Computed values

α-cristobalite SiO2(101) with a single-silanol density of 4.9 nm⁻², band of the Si-O stretch of OH bonded to Hf and Si (one mode per cell) at the reacting site after the step O-HfCl3* + glycol → O-HfCl2(OCH2CH2OH)* + HCl (earlier: HfCl4 binds at O-H and loses Cl as HCl), cell covering 1.6 square nanometres; r2SCAN+rVV10 (remark: such values missed their lab check in r2SCAN+rVV10; the product may have lower forms); wave number (harmonic) 824 cm⁻¹